Computed values

crystal; case; functional; remark; number of contacts from film N to electrode Al, normalized by interface area [per nm²]; d_min(N_film–Al_electrode) [Å]; interatomic distance averaged over N(film)···Al(electrode) contacts [Å]; interfacial density of contacts between film Al and electrode Al atoms [per nm²]; closest-contact distance d_min from film-side Al to electrode-side Al [Å]; average Al(film)–Al(electrode) contact distance [Å]
wurtzite Al₀.₆₇Sc₀.₃₃N(0001) capacitor with short-circuited Al(001) electrodes; 8 cation planes thick, ordered alloy with zigzag chains of the rarer cation, fcc Al strained to fit the film, abrupt single-domain model, at the interface that the polarization points away from; r2SCAN+rVV10; "not checked against measurements; an electrode reconstructed"; 10.9; 1.88; 1.93; 3.6; 2.81; 2.84